Simulation summary

| Formula | Symmetry | Case | Theory | Result |
|---|---|---|---|---|
| ordered Sn₀.₅Ge₀.₅Se | Pmc2₁ | two-dimensional crystal, 2 layers | rVV10 | average nearest-neighbour interatomic distance 2.671 Å; vertical height h between the lowest and highest atoms 8.590 Å; average interlayer spacing 5.761 Å |
| (100)-oriented InAl₂PAs₂ surface | Imm2 | 6.1 Å film | DFT (PBE) | average nearest-neighbour interatomic distance 2.462 Å; geometric slab thickness excluding atomic radii 4.777 Å; shortest interatomic distance 2.369 Å |
| (110)-oriented zircon-type hafnium silicate surface | - | 9.3 Å film | DFT (PBEsol) | average nearest-neighbour interatomic distance 1.718 Å; geometric slab thickness excluding atomic radii 8.839 Å; shortest interatomic distance 1.624 Å |
| ScAg | - | (110) thin film, about 10 Å thick, with Mg for the outermost Sc | DFT (PBEsol) | average nearest-neighbour interatomic distance 2.856 Å; vertical height h between the lowest and highest atoms 7.038 Å; separation between a replacement atom and the closest atom in the rest of the thin film 2.914 Å |
| (100)-oriented ZrTi₅N₆ surface | C2/m | 6.5 Å film | DFT (PBE) | average nearest-neighbour interatomic distance 2.101 Å; geometric slab thickness excluding atomic radii 4.556 Å; shortest interatomic distance 2.035 Å |
| (112̄0)-oriented ZrMoP₂ surface | P6̄m2 | 4.9 Å film | DFT (PBEsol) | average nearest-neighbour interatomic distance 2.447 Å; geometric slab thickness excluding atomic radii 3.451 Å; shortest interatomic distance 2.275 Å |
| ordered Mg₀.₅Zn₀.₅O | - | (001) thin film, about 9 Å thick ({100} on the underlying cubic axes), with Ca for the outermost Zn | DFT (PBE) | average nearest-neighbour interatomic distance 2.103 Å; vertical height h between the lowest and highest atoms 7.353 Å; separation between a replacement atom and the closest atom in the rest of the thin film 2.162 Å |
| NiSb2 | Pnnm | (010) surface, 12.6 Å film | DFT (PBEsol) | average nearest-neighbour interatomic distance 2.489 Å; geometric slab thickness excluding atomic radii 11.24 Å; shortest interatomic distance 2.447 Å |
| (111)-oriented cuprous oxide surface | Pn3̄m | 9.8 Å film | DFT (PBEsol) | average nearest-neighbour interatomic distance 1.828 Å; geometric slab thickness excluding atomic radii 8.668 Å; shortest interatomic distance 1.806 Å |
| (101̄0)-oriented Ti₂NbAl₃ surface | P3̄m1 | 15.6 Å film | DFT (PBEsol) | average nearest-neighbour interatomic distance 2.653 Å; geometric slab thickness excluding atomic radii 14.48 Å; shortest interatomic distance 2.594 Å |
| (010)-oriented TiMo surface | Cmmm | 6.9 Å film | DFT (PBEsol) | average nearest-neighbour interatomic distance 2.641 Å; geometric slab thickness excluding atomic radii 4.622 Å; shortest interatomic distance 2.639 Å |
| (100)-oriented Ag₂Na₂OTe surface | Cmm2 | 16.3 Å film | DFT (PBE) | average nearest-neighbour interatomic distance 2.208 Å; geometric slab thickness excluding atomic radii 12.36 Å; shortest interatomic distance 2.054 Å |
| (100)-oriented ordered Hf₀.₅Zr₀.₅Au₂ surface | C2/m | 17.4 Å film | DFT (PBEsol) | average nearest-neighbour interatomic distance 2.867 Å; geometric slab thickness excluding atomic radii 15.97 Å; shortest interatomic distance 2.824 Å |
| Ru2PtCoAl2 | P4mm | (110) surface, 6.2 Å film | DFT (PBE) | average nearest-neighbour interatomic distance 2.499 Å; geometric slab thickness excluding atomic radii 4.429 Å; shortest interatomic distance 2.398 Å |
| (100)-oriented Ca₄AsSbO surface | I4mm | 9.1 Å film | DFT (PBEsol) | average nearest-neighbour interatomic distance 2.544 Å; geometric slab thickness excluding atomic radii 7.153 Å; shortest interatomic distance 2.254 Å |
| (112̄0)-oriented GaBNSb surface | R3m | 5.2 Å film | DFT (PBEsol) | average nearest-neighbour interatomic distance 1.777 Å; geometric slab thickness excluding atomic radii 4.232 Å; shortest interatomic distance 1.388 Å |